Simulation summary

We ran r2SCAN on tetragonal K<sub>2</sub>OsO<sub>2</sub>Cl<sub>4</sub> (101) (I4/mmm, No. 139) (21.7 Å film) and found that its IP is 6.33 eV. We ran r2SCAN on Zn2Pt3Si (R-3m) and found that its bulk elastic modulus is 181 GPa.